| Formula | Symmetry | Case | Functional | Remark | p-orbital spin population in the atom's PAW sphere [electrons] |
|---|---|---|---|---|---|
| monoclinic indium gallium zinc oxide (InGaZnO4) | P2/m | (F(O)–F(i)) defect complex, Ga and Zn ordered in rows, charge +1, spin 1/2, on the O site with 2 Ga and 2 Zn at a mean 1.99 Å, about C1 symmetry, nucleus: O with 1 Ga at 1.90 Å and 2 Zn at 2.00 to 2.02 Å, 2.29 Å from the atom with the most spin | HSE06 | - | 0.393 |
| monoclinic hafnium dioxide | - | Fe(i), charge +3, spin 3/2, about Ci symmetry, nucleus: O with 4 Hf at 2.16 to 2.28 Å, 2.58 Å from the atom with the most spin, mean of 2 alike | HSE06 | - | 0.023 |
| wurtzite gallium mononitride | P63mc | Sb(N), charge +1, spin 1/2, about C1 symmetry, nucleus: N with 4 Ga at 1.91 to 1.98 Å, 3.26 Å from the atom with the most spin | HSE06 | - | 0.062 |
| α-quartz SiO2 | P3221 | interstitial F next to interstitial H, charge -1, spin 1/2, about C1 symmetry, nucleus: O with 2 Si at 1.60 to 1.62 Å, 2.57 Å from the atom with the most spin, the lower in isotropic coupling's size of 2 such | HSE06 | this charge is never the stable one | 0.009 |
| α-aluminium oxide | - | C(Al), charge +3, spin 1, about C1 symmetry, nucleus: O with 3 Al at 1.79 to 1.86 Å, 2.67 Å from the atom with the most spin | HSE06 | - | 0.039 |
| anatase (titanium(IV) oxide) | - | (N(O)–H(i)) defect complex, charge +1, spin 1/2, about Cs symmetry, nucleus: O with 3 Ti at 1.94 to 1.96 Å, 2.9 Å from the atom with the most spin, mean of 2 alike | HSE06 | this charge is never the stable one | 0.023 |
| beta-trisilicon tetranitride | P63/m | (B(Si)–H(i)) defect complex, charge -1, spin 1/2, about C1 symmetry, nucleus: N with 1 B at 1.62 Å and 2 Si at 1.73 Å, 2.35 Å from the atom with the most spin | HSE06 | this charge is never the stable one | 0.048 |
| monoclinic zirconium oxide | P21/c | As(O), charge 0, spin 1/2, on the O site with 3 Zr at a mean 2.09 Å, about C1 symmetry, nucleus: O with 4 Zr at 2.18 to 2.27 Å, 2.81 Å from the atom with the most spin | HSE06 | this charge is never the stable one | 0.049 |
| orthorhombic disilicon dinitride oxide (Si2N2O) | Cmc21 | Sb(Si), charge 0, spin 1/2, about C1 symmetry, nucleus: N with 2 Si at 1.69 Å and 1 Sb at 2.02 Å, 2.02 Å from the atom with the most spin | HSE06 | - | 0.151 |
| wurtzite aluminium nitride | - | (C(N)–V(N)) defect complex, charge +1, spin 1/2, about Cs symmetry, nucleus: N with 4 Al at 1.89 to 1.92 Å, 3.7 Å from the atom with the most spin | HSE06 | - | 0.022 |
| bixbyite In2O3 | Ia-3 | Si on In's site next to interstitial O, charge 0, spin 1/2, on the In site with 6 O at a mean 2.19 Å, about C1 symmetry, nucleus: O with 1 Si at 1.68 Å and 3 In at 2.15 to 2.36 Å, 4.56 Å from the atom with the most spin | HSE06 | this charge is never the stable one | 0.018 |
| wurtzite zinc monoxide | - | (N(O)–N(O)) defect complex, charge +1, spin 1/2, about C1 symmetry, nucleus: N with 1 N at 1.18 Å and 2 Zn at 2.10 to 2.16 Å, part of the defect and with the most spin | HSE06 | this charge is never the stable one | 0.293 |
| HfZrO4 | Pc | vacancy of O, polar orthorhombic phase, Hf and Zr in alternate (001) planes, charge +1, spin 1/2, on the O site with 1 Hf and 2 Zr at a mean 2.11 Å, about C1 symmetry, nucleus: O with 2 Hf at 2.05 to 2.14 Å and 1 Zr at 2.13 Å, 3.21 Å from the atom with the most spin | HSE06 | - | 0.018 |